* V2PdPt3 (Cmmm): r2SCAN meta-GGA electronic density of states at the Fermi level N(EF) 0.90 per eV per atom
* SrCrMnP2 (I-4m2): r2SCAN meta-GGA electronic density of states at the Fermi level N(EF) 0.24 per eV per atom
* La6Co13Pb (I4/mcm): r2SCAN meta-GGA electronic density of states at the Fermi level N(EF) 0.63 per eV per atom
* Fe5Ni4 (I4/mmm): r2SCAN meta-GGA electronic density of states at the Fermi level N(EF) 0.43 per eV per atom
* Co4Ni8Pt (C2/m): r2SCAN meta-GGA electronic density of states at the Fermi level N(EF) 0.97 per eV per atom
* Ba4Sr3Ca (C2/m): r2SCAN meta-GGA electronic density of states at the Fermi level N(EF) 0.47 per eV per atom
* ScZrPd (P4mm): r2SCAN meta-GGA electronic density of states at the Fermi level N(EF) 0.73 per eV per atom
* Ni2BiTe (Pbcm): r2SCAN meta-GGA electronic density of states at the Fermi level N(EF) 0.57 per eV per atom
* Ti4V2Si3C3 (C2/c): r2SCAN meta-GGA electronic density of states at the Fermi level N(EF) 0.43 per eV per atom
* LaNiRh4Sn2 (R-3m): r2SCAN meta-GGA electronic density of states at the Fermi level N(EF) 0.65 per eV per atom
* Cu2AuCl6 (C2/c): r2SCAN+U+rVV10 electronic density of states at the Fermi level N(EF) 0.61 per eV per atom
* Ni12ZnB5 (Immm): r2SCAN meta-GGA electronic density of states at the Fermi level N(EF) 0.43 per eV per atom
* Ba2Au3In4Sn (P-4m2): r2SCAN meta-GGA electronic density of states at the Fermi level N(EF) 0.49 per eV per atom
* Co21In2B6 (Fm-3m): r2SCAN meta-GGA electronic density of states at the Fermi level N(EF) 0.85 per eV per atom
* Li2Ag2Cl5 (Ima2): r2SCAN meta-GGA electronic density of states at the Fermi level N(EF) 0.49 per eV per atom
* LaPtAl6 (P4/mmm): r2SCAN meta-GGA electronic density of states at the Fermi level N(EF) 0.22 per eV per atom